Computed values

| Formula | Symmetry | System | Method | Remark | Result |
|---|---|---|---|---|---|
| cation-codoped polar orthorhombic HfO2 containing Mg (3.12% of cation sites) and Nb (6.25% of cation sites) | - | zero external stress, random alloy modelled by one Hf29Nb2MgO64 SQS | HSE06 hybrid DFT | not checked against measurements | Hill bulk modulus 207 GPa; Hill shear modulus 114 GPa |
| Si (elemental silicon) | - | substitutional Bi next to substitutional Pt, charge 0, spin 1/2, about Cs symmetry, nucleus: Pt with 3 Si at 2.31 to 2.33 Å and 1 Bi at 2.65 Å, part of the defect and with the most spin | DD-PBE0 on HSE06 geometries | the ground state is unsure | net spin on the atom (in its Voronoi cell) 0.225 electrons |
| antipolar orthorhombic (Pbca) Hf0.5Zr0.5O2 with Mg on 6.25% of the cation sites and compensating vacancies on 3.12% of the O sites | - | clamped to the polar phase's (111) plane at 0% biaxial strain, in its own lowest orientation, one quasi-random Hf15Zr15Mg2O62 cell | r2SCAN meta-GGA | not checked against measurements | energy relative to the polar Pca21 film -9.2 meV per formula unit |
| gaseous RhH(C2H4)(GeH3)(acac) | - | acac: acetylacetonate | ωB97X-D3(BJ) | - | dipole moment 2.21 D |
| O interstitial near the SiO2/4H-SiC(11-20) interface | - | 3.5 Å inward from interface 1 in amorphous SiO2, bonded to 1 O + 1 Si at q = +1 and to 2 Si at q = -2 | TASK | one site in one model; a metastable level in HSE06; the defect moves or rebonds away from this site; not converged with the cell's size; the same calculation in HSE06 missed its lab check | transition level above valence band of 4H-SiC (0/-1) 1.42 eV |
| bare tetragonal SrTiO3(001), TiO2-ended | - | etch step CH2F2(g) → CH2F (on 1 O and 1 Ti) + F (on 1 Ti) (CH2F2 breaking its C-F bond), 1.21 nm² cell | transition-state theory on RPBE//r2SCAN+rVV10 | not checked against measurements | log10 of the rate of crossing the barrier in s⁻¹ (from the gas at 1 Torr, per free site, 25 °C) -23.0; log10 of the rate of crossing the barrier in s⁻¹ (from the gas at 1 Torr, per free site, 250 °C) -12.7; log10 of the rate of crossing the barrier in s⁻¹ (from the gas at 1 Torr, per free site, 600 °C) -7.0 |
| amorphous phase of In-Ga-Zn-O with 4:1:1 cation stoichiometry | - | In atom (neighbours O at 2.09, 2.13, 2.15, 2.20 and 2.26 Å; nearest metal Zn at 3.15 Å; 2.28 Å from the defect) at an O vacancy with one H 2.9 Å away (charge 0; as H on metal; the missing O was bonded to 3 In and 1 Zn; the metals nearest to the vacant site are In at 2.1 Å, In at 2.2 Å, Zn at 2.3 Å, In at 2.3 Å and In at 3.6 Å) | HSE06 on r2SCAN geometries | not checked against measurements; a learned potential made the glass; it may ionize in a larger cell; this method's Ga and In couplings were 30 to 70% too small in two measured radicals; the isotropic part lacks core polarization; this form is never the stable one in HSE06 | isotropic ¹¹⁵In hyperfine coupling 228 MHz; principal ¹¹⁵In hyperfine value (smallest in size) 222 MHz; principal ¹¹⁵In hyperfine value (middle in size) 223 MHz; principal ¹¹⁵In hyperfine value (largest in size) 238 MHz |
| adlayer of cod on Al/Cu-terminated η2-CuAl(001) (axes b < c < a) | - | 1.48 nm² cell, cod: 1,5-cyclooctadiene | r2SCAN+rVV10//rev-vdW-DF2 | not checked against measurements; at best metastable in rev-vdW-DF2; a forced packing, past saturation | mean adsorption energy per adsorbate (negative if bound) (4.7 per nm²) 1.05 eV |
| the aqueous cleavage of the Sc-O bond of Sc(OH)F(H2O)-OSc(OH)2(H2O) (a cluster model of Sc2O3) by HF with H3O⁺ | - | 3 further explicit waters, etchant at 1 mol/L, its parts already together, a path on which the metal first binds the new group | ωB97M-V/SMD//B3LYP-D4 | this method missed its lab check; another path, with a much lower barrier, may be taken instead; the metal has fewer neighbors than in many solids, so may react far more easily than its film; the metal may hold too few waters; ωB97M-V's barriers on metals are below measured ones; forms with a further bridge, which can be much lower, were left out | gas-phase electronic part of the Gibbs energy barrier at 25 °C 15.8 kJ/mol; continuum solvation part of the Gibbs energy barrier at 25 °C 38.5 kJ/mol; zero-point part of the Gibbs energy barrier at 25 °C -8.5 kJ/mol; thermal enthalpy part of the Gibbs energy barrier at 25 °C 1.5 kJ/mol; entropic (-TΔS) part of the Gibbs energy barrier at 25 °C -3.3 kJ/mol |
| ZrO2(001) (monoclinic, hydroxylated, 7.5 bridging OH/nm²) | - | band of the bend of OH bonded to two Zr (mixed with the antisymmetric Zr-O stretch of OH bonded to two Zr; the 3rd highest in wavenumber of 4 such; 4 modes per cell), simulation cell of 1.1 nm² | rev-vdW-DF2 | not checked against measurements; less sure, as it couples to atoms that were held | infrared intensity (per cell, field normal to the surface) 88 km/mol |
| N-vacancy defect near the interface between Si3N4 and Si(111) | - | within a-Si3N4, 5.4 Å beyond interface 1, first shell of 3 Si | TASK | one site in one model; one charge is only metastable; the same calculation in HSE06 missed its lab check | transition level above valence band of Si (+1/0) 1.17 eV |
| Ti2AlC | P63/mmc | MAX phase, shear on the (0001) plane in the [2-1-10] direction, all other stress components relaxed | r2SCAN meta-GGA | - | strain energy (at 15.8% shear strain) 102.0 meV/atom; strain energy (at 17.5% shear strain) 118.7 meV/atom |